Computed values

crystal, case, method, remark, "core-level Rh 3d5/2 binding energy (from the Fermi level, calibrated to one measured line) [eV]", core-level Rh 3d5/2 binding-energy shift (relative to the substrate's own line) [eV]
clean Rh(111), "surface Rh atom (bonded to 9 Rh, and to C and Ru of the adsorbate; 0.3 Å above the adsorbate-free surface's top heavy atom) beside intact adsorbed RuCp2, adsorption density 1.01 nm⁻²", PBEsol ΔSCF on r2SCAN+rVV10 geometries, "its lab check passed, but had no case like this; partly dissociated, with a bond stretched by over 18%; at best metastable, as a reacted form is lower", 306.97, -0.25